Calculated properties

| compound | space group | system | functional | remark | result |
|---|---|---|---|---|---|
| atomic O adsorbed on GaN(10-10), with one F on each top Ga and one H on each top N | - | at an adsorbate coverage of 1.01 per square nanometre | HSE06-D3//r2SCAN+rVV10 | not checked against measurements; a bond of the surface opens | adsorbate binding energy E_b (more negative = stronger binding) -2.04 eV; adsorption energy referenced to half a gas-phase O2 molecule 0.67 eV |
| amorphous In-Zn mixed oxide with a molar In-to-Zn ratio of 2:1 | - | O atom (of a hydroxyl; neighbours Zn at 2.05 Å (which has 4 O), In at 2.21 Å (6 O), Zn at 2.30 Å (5 O); H at 0.996 Å; 1.0 Å from the defect) at interstitial H (charge +1; as a hydroxyl; nearest metals Zn at 2.4 Å, In at 2.7 Å, In at 2.7 Å, Zn at 2.8 Å and In at 2.9 Å) | HSE06 ΔSCF on r2SCAN geometries | a learned potential made the glass; includes a lasting rearrangement of the glass; without the cell's charged background, about 0.2 eV higher per unit of positive charge | O 1s BE shift vs. mean O BE of the defect-free film 1.31 eV |
| Tc + Cd system (two neutral atoms in free space) | - | head-on approach along the lowest potential curve found, at the stated c.m. energy | scalar-relativistic Hartree-Fock | not checked against measurements | internuclear separation at closest approach for E = 3000 eV 0.4988 Å |
| bare (100)-oriented silicon surface with asymmetric dimers in a primitive (2×2) pattern | - | O atom (bonded to C and Al, and to Si of the surface) of intact adsorbed AlMe2(OiPr), surface concentration Γ = 0.85 nm⁻² | PBEsol ΔSCF on r2SCAN+rVV10 geometries | its lab check passed, but had no case like this; at best metastable, as a reacted form is lower | O 1s XPS peak position on a binding-energy scale zeroed at the adsorbate-free surface's vacuum level and calibrated with one measured line 537.61 eV |
| an isolated pair of neutral Cl and Kr atoms | - | lowest electronic state found, relative to the separate atoms | scalar-relativistic CCSD(T) | not checked against measurements | potential energy of interaction with the atoms 0.9 Å apart 186.9 eV; potential energy of interaction with the atoms 1 Å apart 126.1 eV; potential energy of interaction with the atoms 1.1 Å apart 83.98 eV; potential energy of interaction with the atoms 1.2 Å apart 55.99 eV; potential energy of interaction with the atoms 1.3 Å apart 37.82 eV; potential energy of interaction with the atoms 1.4 Å apart 26.15 eV |
| polar orthorhombic (Pca21) HfO2 with In on 6.25% of the cation sites and Ta on 6.25% of the cation sites | - | stress-free, one quasi-random Hf28In2Ta2O64 cell | r2SCAN+rVV10 | - | mean Born effective charge on In atoms 3.66 e; mean Born effective charge on Hf atoms 5.21 e; mean Born effective charge on Ta atoms 6.18 e; mean Born effective charge on O atoms -2.59 e |
| interstitial O near the interface of amorphous HfO2 on amorphous SiO2 | - | 1.8 Å into the amorphous HfO2 from interface 2, bonded to 4 Hf at charge +2, bonded to 2 Hf + 1 Si at charge -2, Fermi level at the VBM of amorphous HfO2, against O2 molecules | HISS | one site in one model; includes a wider rearrangement of the stack; the defect moves or rebonds away from this site; not converged with the cell's size; its depth differs with its charge; not checked against measurements | defect formation energy E_f for q = -2 4.86 eV |
| beta-Ga2O3 | - | magnesium-on-gallium substitution, charge +1, spin 1, on the Ga site with 6 O at a mean 2.00 Å, about C1 symmetry, nucleus: Ga with 4 O at 1.81 to 1.90 Å, 3.34 Å from the atom with the most spin | r2SCAN on HSE06 geometries | the isotropic part lacks core polarization; in a test radical the isotropic part was over 25% off the all-electron value | Fermi contact term for ⁶⁹Ga -31.6 MHz; axial hyperfine coupling constant b of ⁶⁹Ga (with A∥ = a + 2b) -0.64 MHz |
| PdAl | P2_13 | interstitial carbon atom | DFT (r2SCAN) | - | relaxation volume V_rel calculated with a supercell of 216 lattice sites 7.9 Å^3; separation between the defect atom and its nearest Al neighbour 2.02 Å; Bader charge of the C defect atom -1.92 e |
| Cd + In system (two neutral atoms in free space) | - | lowest-energy electronic solution found | scalar-relativistic r2SCAN | - | energy difference ΔE between the second-lowest and lowest electronic configurations found at a separation of 2.6 Å 0.66 eV; energy difference ΔE between the second-lowest and lowest electronic configurations found at a separation of 2.8 Å 0.45 eV |
| AlF2/Rh(111) | - | - | rev-vdW-DF2 | - | shortest Al–Rh bond length between adsorbate and surface 2.51 Å; longest aluminum-fluorine bond length in the adsorbate 1.71 Å |
| Ru(0001) (clean surface) | - | (ethylcyclopentadienyl)(pyrrolyl)ruthenium adsorbed, lateral cell area: 1.01 nm² | transition-state theory on r2SCAN+rVV10 | crowded by its periodic images; the adsorbed molecule has a nearly broken bond | molecular desorption activation energy from the local Arrhenius slope at 250 °C 4.34 eV; log10 of the pre-exponential for desorption of the adsorbed molecule without reaction, in s⁻¹, at 250 °C 18.6; log10 k_des (k_des in s⁻¹) for desorption of the intact molecule at 150 °C -33.1; log10 k_des (k_des in s⁻¹) for desorption of the intact molecule at 250 °C -23.2; log10 k_des (k_des in s⁻¹) for desorption of the intact molecule at 350 °C -16.5; log10 k_des (k_des in s⁻¹) for desorption of the intact molecule at 450 °C -11.7 |
| cyclo[CCHCHCHCH] adsorbate on the Al-terminated (110) surface of Al3Ta | - | - | RPBE//rev-vdW-DF2 | the same calculation in rev-vdW-DF2 missed its lab check | energy of formation from CH4(g) and H2(g) 6.94 eV |
| amorphous In-Ga-Zn oxide (In:Ga:Zn = 2:3:1) | - | O atom (bonded to 1 In, 2 Ga and 1 Zn; 2.68 Å from the defect) at interstitial H (charge -1; as a hydroxyl; nearest metals Zn at 2.5 Å, Ga at 2.6 Å, In at 2.8 Å, In at 2.9 Å and In at 3.0 Å) | DFT (r2SCAN) | not checked against measurements; a learned potential made the glass; metals trap two of the electrons, and in HSE06 such forms are almost never as stable as charge +1; includes a lasting rearrangement of the glass; without the cell's charged background, about 0.2 eV higher per unit of positive charge; with the core hole its sign may differ | initial-state O 1s core-level shift (CLS) from the mean O binding energy in the defect-free film 0.26 eV; O 1s binding energy shift without final-state effects, relative to the same atom in the absence of the defect 0.12 eV |
| the sublimation 1/2 Al2(OtBu)6(s) → AlC12H27O3(g) | - | molecular crystal, space group P-1, 1 formula unit per primitive cell, hypothetical packing copied from the In analogue, an ordered model of a disordered crystal | rev-vdW-DF2 | this method missed its lab check on differences between like compounds | ΔZPE of sublimation -4.9 kJ/mol |
| (0001) face of wurtzite-structure ZnO after hydroxylation, carrying 5.6 OH bridges per nm² | - | surface Zn atom (bonded to 3 O, and to C of the adsorbate; 1.1 Å below the adsorbate-free surface's top heavy atom) beside reacted GaMe3 (split into C2H6Ga (on O) and CH3 (on Zn)), surface concentration Γ = 0.92 nm⁻² | r2SCAN+rVV10 | the slab has an unscreened polarization field; other products may be lower | r(Zn-O) 2.02 Å; distance from surface Zn to the bonded C atom of the adsorbate 2.01 Å |
| the aqueous cleavage of the Ge-H bond of Ge(GeH3)3-H (a cluster model of germanium) by HF | - | 3 further explicit waters, etchant at 1 mol/L, direct path with no adduct | PBE0-D3(BJ)/SMD//B3LYP-D4 | this method missed its lab check | ΔG of the reactant complex vs. separated reactants (25 °C) 23.2 kJ/mol; free energy change at 25 °C from the separate reactants to the transition state for Ge-F bond making, Ge-H bond breaking and H transfer 144.3 kJ/mol; Gibbs free energy of the product complex relative to the separated reactants at 25 °C 32.1 kJ/mol |
| CH3CH2CHC(ads) → CH3CHCHC(ads) + H(ads) on Si-terminated tetragonal WSi2(112) | - | - | RPBE//rev-vdW-DF2 | not checked against measurements | ΔE_rxn (species adsorbed separately) -0.69 eV |
| gaseous Al(iPr)Cl2 | - | name: dichloro(isopropyl)aluminium | ωB97M-V without VV10//ωB97X-D3(BJ) | not checked against measurements | mean static electronic polarizability ⟨α⟩ 13.3 Å^3 |
| HfO2 (Pbcn, SG 60) with aluminum at 6.25% of cation sites, charge neutrality being kept by oxygen vacancies at 1.56% of oxygen sites | - | zero pressure, one Hf30Al2O63 SQS | r2SCAN+rVV10 | - | volume per cation 35.77 Å^3 |
| step Zn(acac)_ad → Zn_ad + acac_ad on the Co(0001) slab | - | acac: acetylacetonate | optB88-vdW//rev-vdW-DF2 | this method puts whole depositions too far uphill | ΔE_rxn (species adsorbed separately) -0.03 eV |
| gas-phase dissociative ionization e⁻ + Ir(MeCp)(C2H4)2 → Ir(C2H4)2⁺ + MeCp + 2 e⁻ | - | - | r2SCAN-D4//ωB97X-D3(BJ) | not checked against measurements; a ground state's spin is unsure | thermochemical reaction threshold ΔE(0 K) 11.01 eV |
| gaseous H2CN | - | name: methaniminyl radical | CCSD(T)//ωB97X-D3(BJ) | not checked against measurements | vertical ionization energy 10.55 eV; first adiabatic ionization energy (cation relaxes to a rearranged structure) 7.37 eV; vertical electron affinity EA_v 0.32 eV; E(neutral) − E(anion) at the anion's equilibrium geometry 0.53 eV |
| a regular Si-Si bond with added 2 H near the interface of SiO2 on Si(001) (model 2) | - | 1.9 Å into the Si from interface 1 | DFT (r2SCAN) | one site in one model; shallow levels aren't counted; the defect moves or rebonds away from this site | Fermi-level-independent charge state within the band gap of Si 0.00 e |